Relaxed structures from a DFT study of the etch step (*Si)SiF3 + Cl(g) → *Si• + SiClF3(g) (Cl• breaking the last Si-Si back bond; once the site has reacted with 2 F2) on Si(110), with one F on each top Si atom

They can include metastable forms and reference structures, such as a clean host or a free molecule. Learned potentials proposed many of the starting structures, and made any amorphous part.

A slab (ClF16H12Si60, net moment 1 μB), relaxed in r2SCAN+rVV10 with the first 24 atoms held:
89
Lattice="11.531 0 0 0 10.8715 0 0 0 25" pbc="T T F"
H 0 0.874 6
H 3.844 0.874 6
H 7.687 0.874 6
H 1.922 3.203 6
H 5.766 3.203 6
H 9.609 3.203 6
H 0 6.309 6
H 3.844 6.309 6
H 7.687 6.309 6
H 1.922 8.639 6
H 5.766 8.639 6
H 9.609 8.639 6
Si 0 0 7.214
Si 3.844 0 7.214
Si 7.687 0 7.214
Si 1.922 4.077 7.214
Si 5.766 4.077 7.214
Si 9.609 4.077 7.214
Si 0 5.436 7.214
Si 3.844 5.436 7.214
Si 7.687 5.436 7.214
Si 1.922 9.513 7.214
Si 5.766 9.513 7.214
Si 9.609 9.513 7.214
Si 0.01 1.381 9.116
Si 3.842 1.36 9.138
Si 7.68 1.364 9.117
Si 1.933 2.725 9.139
Si 9.601 2.713 9.117
Si 0.007 6.785 9.118
Si 3.848 6.786 9.123
Si 7.678 6.8 9.126
Si 9.623 8.147 9.118
Si 1.922 8.151 9.133
Si 5.753 8.157 9.129
Si 5.764 2.729 9.172
Si 9.584 4.07 11.03
Si 0.001 5.381 11
Si 3.852 5.423 11.04
Si 7.678 5.44 11.045
Si 1.896 9.52 11.049
Si 5.737 9.535 11.034
Si 9.656 9.563 10.99
Si 7.693 10.832 10.991
Si 3.808 0.01 11.067
Si 0.025 0.076 11.058
Si 1.942 4.064 11.08
Si 5.769 4.061 11.15
Si 7.719 1.232 12.935
Si 9.557 2.709 12.944
Si 11.516 6.736 12.882
Si 3.839 6.853 12.858
Si 7.724 6.928 12.855
Si 1.88 8.11 12.937
Si 9.679 8.171 12.852
Si 3.801 1.303 13.044
Si 0.028 1.47 12.989
Si 5.808 2.567 13.027
Si 5.747 8.202 12.961
Si 1.98 2.847 13.106
F 6.067 5.267 14.692
Si 11.472 0.027 14.828
Si 9.404 4.09 14.837
Si 11.323 5.452 14.83
Si 7.645 5.675 14.8
Si 9.649 9.446 14.791
Si 1.773 9.461 14.846
Si 5.739 9.498 14.947
Si 7.748 10.743 14.873
Si 3.718 10.725 14.953
Si 1.744 4.164 15.149
Si 5.711 2.883 15.347
F 4.217 3.27 15.688
F 3.378 7.014 15.701
F 5.767 1.4 15.915
F 7.744 6.502 16.143
F 11.186 6.477 16.056
F 9.674 8.574 16.133
F 8.116 0.768 16.157
F 11.412 0.838 16.205
F 1.459 3.006 16.223
F 9.472 3.209 16.169
F 5.774 8.501 16.202
F 1.526 8.663 16.218
F 3.415 0.676 16.3
F 6.727 3.589 16.329
Si 3.052 5.672 16.495
F 4.461 5.277 17.086
Cl 1.881 6.027 18.099
